[transition-state theory on RPBE with r2SCAN+rVV10's prefactor] one Cu adatom on Cu(100) with substitutional Si at x = 0.25 in the first atomic layer (remark: not checked against measurements; the added element's arrangement is assumed; the prefactor is assumed, and may be tenfold off): rate per path of the adatom exchange mechanism with a surface-layer atom at 25 °C = 2.2e+10 s⁻¹, rate per path of the adatom exchange mechanism with a surface-layer atom at 100 °C = 6.4e+10 s⁻¹, rate per path of the adatom exchange mechanism with a surface-layer atom at 250 °C = 2.2e+11 s⁻¹